Compound & Space group & Case & Theory & Result \\
\hline
Hf2Se3S3 & Pm & holes & HSE06+SOC & highest power factor over relaxation time (300 K) 6.8 ×10¹⁰ W/(m K² s); highest power factor over relaxation time (600 K) 14 ×10¹⁰ W/(m K² s); highest power factor over relaxation time (900 K) 20 ×10¹⁰ W/(m K² s) \\
Ba$_2$MgBi$_2$ & Cmc2$_1$ & holes & HSE06+SOC & highest power factor over relaxation time (with a coefficient of at least 100 microvolt per K, 300 K) 4.6 ×10¹⁰ W/(m K² s) \\
Ba2SrBi2 & P-3m1 & at 600 K & r²SCAN+rVV10 & frequency below which heat is carried (50%) 24 cm-1; frequency below which heat is carried (90%) 67 cm-1 \\
β-NaGaO$_2$ & - & - & r²SCAN & mean longitudinal polar phonon 67 meV \\
BaH$_2$TeO$_2$F$_4$ & Pmn2$_1$ & - & r²SCAN & rms displacement at 298 K (Te, a) 0.103 Å; rms displacement at 298 K (Te, b) 0.111 Å; rms displacement at 298 K (Te, c) 0.106 Å; rms displacement at 298 K (O, a) 0.110 Å; rms displacement at 298 K (O, b) 0.132 Å; rms displacement at 298 K (O, c) 0.130 Å \\
Ba2SeS & R-3m & electrons & r²SCAN+SOC & Seebeck coefficient at 900 K (doping 1e+18 per cm³) -644 μV/K; Seebeck coefficient at 900 K (doping 1e+19 per cm³) -446 μV/K; Seebeck coefficient at 900 K (doping 1e+20 per cm³) -253 μV/K; Seebeck coefficient at 900 K (doping 1e+21 per cm³) -94 μV/K \\
Fe$_3$O$_2$(PO$_4$)$_2$ & P2$_1$/c & at T = 300 K & r²SCAN+U & cubic forces at classical thermal displacements percent of harmonic 15; four phonon percent of heat carrying phonons scattering 18; tunnelling percent of conductivity 18 \\
Ag2GaAlS4 & I-4 & holes & r²SCAN+SOC & Seebeck coefficient at 600 K (doping 1e+18 per cm³) 782 μV/K; Seebeck coefficient at 600 K (doping 1e+19 per cm³) 584 μV/K; Seebeck coefficient at 600 K (doping 1e+20 per cm³) 387 μV/K; Seebeck coefficient at 600 K (doping 1e+21 per cm³) 192 μV/K \\
Bi4Ge3O12 & I-43d & holes & r²SCAN+SOC & highest power factor over relaxation time (300 K) 7.4 ×10¹⁰ W/(m K² s); highest power factor over relaxation time (600 K) 9.1 ×10¹⁰ W/(m K² s); highest power factor over relaxation time (900 K) 9.3 ×10¹⁰ W/(m K² s) \\
SbTeI & C2/m & - & r²SCAN+rVV10 & highest phonon frequency 179 cm-1; highest longitudinal phonon frequency at gamma 179 cm-1; mean phonon frequency 89 cm-1; Debye temperature of the mean phonon frequency 171 K; widest phonon gap 0 cm-1; zero point energy 16.6 meV/atom \\
MgFe$_2$O$_4$ & Cmcm & - & r²SCAN+U and HSE06 & strongest infrared line 289 cm-1; strongest infrared line's intensity 2345 km/mol; total infrared intensity 6698 km/mol; highest polar longitudinal frequency 710 cm-1 \\
MgCuP & Pnma & - & HSE06+SOC & undoped Seebeck coefficient (c, 300 K) -678 μV/K; undoped Seebeck coefficient (c, 600 K) -336 μV/K; undoped Seebeck coefficient (c, 900 K) -217 μV/K \\